Simulation summary

DFT (r2SCAN) predicts that cubic In1 Pd12 Y4 [No. 229] has a R at λ = 450 nm of 53 %, a R at λ = 550 nm of 56 %, a R at λ = 633 nm of 58 % and a R at λ = 650 nm of 57 %.
DFT (r2SCAN) gives TiRhPtIn [I-4m2] an elastic tensor component C$_{11}$ of 240 GPa, an elastic tensor component C$_{12}$ of 178 GPa, an elastic tensor component C$_{13}$ of 156 GPa, an elastic tensor component C$_{33}$ of 305 GPa, an elastic tensor component C$_{44}$ of 86.1 GPa and an elastic tensor component C$_{66}$ of 137 GPa.
DFT (r2SCAN) gives tetragonal Al1 La2 O1 Y1 [No. 123] a mean atomic volume of 24.2 Å³/atom.
DFT (r2SCAN) gives monoclinic Hf3 Pd4 Sc1 [No. 6] a V$_{zz}$ at the Sc nucleus of 2.55 ×10²¹ V/m², an electric field gradient asymmetry η at the scandium nucleus of 0.82, a magnitude of the Sc quadrupole coupling constant of 13.6 MHz and a highest pure quadrupole resonance frequency of scandium of 2.70 MHz.
DFT (r2SCAN) predicts that orthorhombic Ge11 Ni18 Sc6 [No. 71] has a per-atom electron population of the occupied Ge(4p) states of 3.2 and a mean energy of the filled germanium 4p states measured from the Fermi level of -4.24 eV.
DFT (r2SCAN) predicts that monoclinic C5 Ca2 Ni3 Sr2 [No. 12] has an ε$_{2}$ at 3 eV excluding the intraband (Drude) term of 7.1 and an ε$_{2}$ at 5 eV excluding the intraband (Drude) term of 3.7.
DFT (r2SCAN) predicts that rhombohedral Ni1 Pd2 Sc4 [No. 166] has an avg. Bader vol. (Sc) of 12.2 Å3, an avg. Bader vol. (Ni) of 20.5 Å3 and an avg. Bader vol. (Pd) of 32.3 Å3.
hybrid DFT (HSE06) gives SrAgPuS3 [Cmcm] a theoretical electronic band gap of 1.81 eV.
DFT (r2SCAN) gives orthorhombic Ba1 Ca2 Sn1 [No. 63] a modulus of rigidity (G) of 12.9 GPa, a Young modulus of 32.3 GPa, a Poisson's ratio of 0.26, a calculated density of 3.49 g/cm³, a bulk modulus under hydrostatic loading of 20.6 GPa and a universal elastic anisotropy index of 3.0.
DFT (r2SCAN) gives cubic In1 Pd3 [No. 221] a Pd 4d projected DOS at the Fermi level (states/eV per Pd atom) of 0.76, an In 5s projected DOS at the Fermi level (states/eV per In atom) of 0.19 and an In 5p projected DOS at the Fermi level (states/eV per In atom) of 0.15.
DFT (r2SCAN) gives hexagonal Hf1 Ni1 Sb1 [No. 187] a total DOS at the Fermi energy calculated with SOC of 0.69 per eV per atom.
When GaS (P63/mmc) is measured, the bulk modulus is 37 GPa. r2SCAN+rVV10 predicts that GaS [C2/m] has a bulk modulus B of 31 GPa.
DFT (r2SCAN) predicts that MgRhIr2 [Imm2] has a mean atomic volume of 14.3 Å³/atom.
r2SCAN+U gives triclinic Ca2 Co1 O6 Rh1 [No. 2] a magnetization M of 0.00 μ_B/atom.
r2SCAN+rVV10 gives triclinic C$_{30}$H$_{24}$F$_{8}$N$_{4}$O$_{8}$ [No. 2] an avg. Bader vol. (C) of 8.4 Å3, an avg. Bader vol. (H) of 5.3 Å3, an avg. Bader vol. (O) of 16.8 Å3, an avg. Bader vol. (N) of 12.2 Å3 and an avg. Bader vol. (F) of 14.6 Å3.
r2SCAN+rVV10 gives orthorhombic Co1 Cs1 S3 Tm1 [No. 63] an elastic tensor component C$_{11}$ of 88.4 GPa, an elastic tensor component C$_{12}$ of 18.2 GPa, an elastic tensor component C$_{13}$ of 13.7 GPa, an elastic tensor component C$_{22}$ of 49.0 GPa, an elastic tensor component C$_{23}$ of 16.6 GPa and an elastic tensor component C$_{33}$ of 101 GPa.
DFT (r2SCAN) predicts that V12CuAl3 [Pmmm] has a magnetization M of 0.00 μ_B/atom.
r2SCAN+rVV10 shifted to the HSE06 gap gives Rb2BaHg2Se4 [C2/m] a refractive index n for 589 nm light polarised at 29° to the c axis of 2.54, a refractive index at 589 nm in a direction 50° from the a axis of 2.85 and an index of refraction along b at a wavelength of 589 nm of 2.94.
hybrid DFT (HSE06) predicts that monoclinic Ac5 O12 Zr2 [No. 12] has a theoretical electronic band gap of 0.00 eV.
r2SCAN + spin-orbit coupling predicts that orthorhombic silver sodium nitrite [No. 43] has a spin splitting of the valence band of 1 meV and a spin-orbit-induced spin splitting in the conduction band of 2 meV.
DFT (r2SCAN) predicts that YFe2B6 [Immm] has a Drude plasma frequency of 1.76 eV, a Fermi velocity v$_{F}$ (rms) of 2.22 ×10⁵ m/s, a figure of merit ρ$_{0λ}$ of 39.2 ×10⁻¹⁶ Ω m², a plasma frequency along the direction where it is lowest of 1.66 eV, an ω$_{p}$,max of 1.86 eV and a resistivity scaling figure of merit ρλ for the best axis of 37.7 ×10⁻¹⁶ Ω m².
DFT (r2SCAN) predicts that MnN [P63/mmc] has a Drude plasma frequency of 3.33 eV, a Fermi velocity v$_{F}$ (rms) of 3.21 ×10⁵ m/s, a figure of merit ρ$_{0λ}$ of 15.0 ×10⁻¹⁶ Ω m², a plasma frequency along the direction where it is lowest of 2.69 eV, an ω$_{p}$,max of 4.33 eV and a resistivity scaling figure of merit ρλ for the best axis of 8.92 ×10⁻¹⁶ Ω m².
DFT (r2SCAN) gives KNpF8 [P4/nmm] a m$_{e}$*[001] of 20 m0.
DFT (r2SCAN) gives monoclinic Bi2 F8 Sn1 [No. 12] an electron DOS mass m$_{de}$ of 3.0 m0, a CB effective density of states at 300 K of 1.3e+20 cm^-3, an energy separation to the next conduction band of 0.12 eV, an effective mass of holes of 2.8 m0, a valence band DOS mass of 2.8 m0 and an effective density of states for holes at T = 300 K of 1.2e+20 cm^-3.